Calculated properties

amorphous SiO2 with 4.1 OH per nm², reaction OH* + imidazole → N2C3H3* + H2O, 1.45 nm² cell, gas at 10 Pa by transition-state theory on HSE06-D3(BJ)//r2SCAN+rVV10 (remark: r2SCAN+rVV10 missed its lab check on sticking probabilities; one patch of a glass that a learned potential made; the reference surface relaxed to a lower form; the slab has a lower form) → base-10 logarithm of the reverse rate coefficient in s⁻¹ at 250 °C 8.7, log10 of the reaction probability per surface collision at 250 °C -13.6
TiN(111) capped by 1 ML O in the next-layer N positions, with one in three O bearing H, reaction O-H* + Hf(NO3)4 → O-Hf(NO3)3* + HNO3, 0.93 nm² cell, gas at 10 Pa by transition-state theory on rev-vdW-DF2//r2SCAN+rVV10 (remark: this method missed its lab check on sticking probabilities; a lower path may exist) → base-10 logarithm of the reverse rate coefficient in s⁻¹ at 250 °C 11.2, log10 of the reaction probability per surface collision at 250 °C -4.4
bare Ru(0001) slab, reaction HfCp(NMe2)3 → C11H22HfN3* + H* (by C-H scission; HfCp(NMe2)3 = (cyclopentadienyl)tris(dimethylamido)hafnium) at a full inhibitor layer of methanesulfonic acid (bound by MeSO3H → CH3SO3* + ½ H2; 5.7 per nm²), 1.57 nm² cell, gas at 10 Pa by transition-state theory on optB88-vdW//r2SCAN+rVV10 (remark: not checked against measurements; a higher saddle may lie on the way; a product has no bond to the surface, and might desorb; an inhibitor lifts off the surface, over an unknown barrier; includes a rearrangement of the surface; the inhibitors move aside, over an unknown barrier; with estimated vibrations) → base-10 logarithm of the reverse rate coefficient in s⁻¹ at 250 °C 0.9
Si(100)-(2×1), with one H on each dimer atom, reaction Si-H* + Hf(MeCp)2Me2 → Si-Hf(MeCp)2Me* + CH4 (Hf(MeCp)2Me2 = dimethylbis(methylcyclopentadienyl)hafnium), 1.18 nm² cell, gas at 10 Pa by transition-state theory on r2SCAN+rVV10 (remark: this method missed its lab check on sticking probabilities) → base-10 logarithm of the reverse rate coefficient in s⁻¹ at 250 °C -6.1, log10 of the reaction probability per surface collision at 250 °C -11.3
bare Pt(111) slab, reaction Ru(chd)(CO)3 → Ru(chd)(CO)2* + CO* (Ru(chd)(CO)3 = tricarbonyl(1,3-cyclohexadiene)ruthenium), 1.07 nm² cell, gas at 10 Pa by transition-state theory on r2SCAN+rVV10 (remark: this method missed its lab check on sticking probabilities; a lower path may exist; its electronic state is in doubt) → base-10 logarithm of the reverse rate coefficient in s⁻¹ at 250 °C 3.1, log10 of the reaction probability per surface collision at 250 °C 0.0
hydroxylated monoclinic ZrO2(-111), with 4.5 bridging OH per nm², reaction MoCl5 → MoCl4* + Cl* at a full inhibitor layer of trimethoxy(propyl)silane (bound by Si(nPr)(OMe)3 + H* → SiC5H13O2* + CH4O; 2.3 per nm²), 1.33 nm² cell, gas at 10 Pa by transition-state theory on HSE06-D3(BJ)//r2SCAN+rVV10 (remark: not checked against measurements; a higher saddle may lie on the way; a surface atom is drawn up, over an unknown barrier; from a constrained structure, not a true saddle; other bonds change too; with estimated vibrations) → base-10 logarithm of the reverse rate coefficient in s⁻¹ at 400 °C -4.4
bare W(110) slab, reaction MoF6 → MoF5* + F* at a full inhibitor layer of pyridine (bound by pyridine → C5H4N* + ½ H2; 4.7 per nm²), less one molecule per cell,, 1.48 nm² cell, gas at 10 Pa by transition-state theory on optB88-vdW//r2SCAN+rVV10 (remark: not checked against measurements; from a constrained structure, not a true saddle; the inhibitors move aside, over an unknown barrier; the rate leaves out the wait in a deeper state, so may be far too fast; the top may be a constrained point on the way into the layer; with estimated vibrations) → base-10 logarithm of the reverse rate coefficient in s⁻¹ at 400 °C 4.2, log10 of the reaction probability per surface collision at 400 °C 0.0
amorphous HfO2 with 6.7 OH/nm², reaction O-H* + Hf(NEtMe)4 → O-Hf(NEtMe)3* + HNEtMe (Hf(NEtMe)4 = tetrakis(ethylmethylamido)hafnium) at a full inhibitor layer of acetylacetone (enol) (bound by Hacac + OH* → C5H7O2* + H2O; 3.3 per nm²), 1.19 nm² cell, gas at 10 Pa by transition-state theory on ωB97M-V//r2SCAN+rVV10 (remark: not checked against measurements; a surface atom is drawn up, over an unknown barrier; an unconfirmed saddle; one patch of a glass that a learned potential made; with estimated vibrations) → base-10 logarithm of the reverse rate coefficient in s⁻¹ at 250 °C 4.5, log10 of the reaction probability per surface collision at 250 °C -21.7
bare tetragonal W2N(001), of the β-Mo2N type, reaction MoO2Cl2 → MoO2Cl* + Cl*, 1.46 nm² cell, gas at 10 Pa by transition-state theory on optB88-vdW//r2SCAN+rVV10 (remark: r2SCAN+rVV10 missed its lab check on sticking probabilities; a lower path may exist; its electronic state is in doubt; the product is barely a minimum; the slab has a lower form) → base-10 logarithm of the reverse rate coefficient in s⁻¹ at 250 °C 12.1
bare C54-TiSi2(001), reaction [C4H9O3P]H* + Hf(NMe2)4 → [C4H9O3P]Hf(NMe2)3* + HNMe2 (Hf(NMe2)4 = tetrakis(dimethylamido)hafnium) at a full inhibitor layer of butylphosphonic acid (bound by BuPO3H2 → PC4H10O3* + H*; 3.8 per nm²), less one molecule per cell,, 1.57 nm² cell, gas at 10 Pa by transition-state theory on rev-vdW-DF2//r2SCAN+rVV10 (remark: not checked against measurements; a chelated product may be lower; from a constrained structure, not a true saddle; the slab has a lower form; the true top may be higher; with estimated vibrations) → base-10 logarithm of the reverse rate coefficient in s⁻¹ at 250 °C -0.2
bare Mo(110) slab, reaction InMe3 → InMe2* + Me* (InMe3 = trimethylindium) at a full inhibitor layer of (dimethylamino)trimethylsilane (bound by SiMe3(NMe2) → SiC5H14N* + ½ H2; 2.0 per nm²), 1.54 nm² cell, gas at 10 Pa by transition-state theory on optB88-vdW//r2SCAN+rVV10 (remark: not checked against measurements; from a constrained structure, not a true saddle; other bonds change too; the inhibitors move aside, over an unknown barrier; the top may be a constrained point on the way into the layer; with estimated vibrations) → base-10 logarithm of the reverse rate coefficient in s⁻¹ at 250 °C -7.6
wurtzite CoO(0001) with 5.7 bridging OH per nm² (a model of cobalt's native oxide), reaction OH* + BuSH → SBu* + H2O (BuSH = butanethiol), 1.40 nm² cell, gas at 10 Pa by transition-state theory on r2SCAN+rVV10 (remark: this method missed its lab check on sticking probabilities) → base-10 logarithm of the reverse rate coefficient in s⁻¹ at 250 °C 10.2, log10 of the reaction probability per surface collision at 250 °C 0.0
a-MoO3 with 4.1 OH/nm² (Mo native oxide model), reaction [C4H9O3P]H* + HfCl4 → [C4H9O3P]HfCl3* + HCl at a full inhibitor layer of butylphosphonic acid (bound by BuPO3H2 + OH* → PC4H10O3* + H2O; 3.4 per nm²), 1.46 nm² cell, gas at 10 Pa by transition-state theory on optB88-vdW//r2SCAN+rVV10 (remark: not checked against measurements; a chelated product may be lower; from a constrained structure, not a true saddle; one patch of a glass that a learned potential made; with estimated vibrations) → base-10 logarithm of the reverse rate coefficient in s⁻¹ at 250 °C 10.2
amorphous Al2O3 with 7.2 OH/nm², reaction O-H* + B2H6 → O-B2H5* + H2, 1.11 nm² cell, gas at 10 Pa by transition-state theory on optB88-vdW//r2SCAN+rVV10 (remark: r2SCAN+rVV10 missed its lab check on sticking probabilities; a higher saddle may lie on the way; one patch of a glass that a learned potential made; other bonds change too; the slab has a lower form) → base-10 logarithm of the reverse rate coefficient in s⁻¹ at 250 °C 0.7, log10 of the reaction probability per surface collision at 250 °C -4.9
amorphous Ta2O5 with 4.7 OH per nm², reaction [C4H9S]* + MoCl5 → Cl* + [C4H9S]MoCl4 at a full inhibitor layer of butanethiol (bound by BuSH + OH* → C4H9S* + H2O; 3.1 per nm²), 1.27 nm² cell, gas at 10 Pa by transition-state theory on rev-vdW-DF2//r2SCAN+rVV10 (remark: not checked against measurements; a higher saddle may lie on the way; from a constrained structure, not a true saddle; in the adsorbed product the ligand only bridges to the surface; one patch of a glass that a learned potential made; the products lie above the transition state; the slab has a lower form; with estimated vibrations) → base-10 logarithm of the reverse rate coefficient in s⁻¹ at 400 °C 12.5
non-crystalline Si3N4 with 4.3 surface NH2 and 4.3 surface NH per square nanometer, reaction N-H* + HfCp2Cl2 → N-Hf(C5H5)2Cl* + HCl (HfCp2Cl2 = dichlorobis(cyclopentadienyl)hafnium), 1.16 nm² cell, gas at 10 Pa by transition-state theory on HSE06-D3(BJ)//r2SCAN+rVV10 (remark: r2SCAN+rVV10 missed its lab check on sticking probabilities; its edge-sharing tetrahedra may be unusually reactive; one patch of a glass that a learned potential made; the adsorbed by-product has given its proton to another atom; the slab has a lower form) → base-10 logarithm of the reverse rate coefficient in s⁻¹ at 250 °C 5.6